Computed values

Q: What does DFT-r2SCAN give for Mn3Ir (P4/mmm, No. 123)?
A: The Fermi-level density of states g(EF) in the presence of SOC is 0.38 per eV per atom and the cohesive energy with SOC is 4.38 eV atom⁻¹.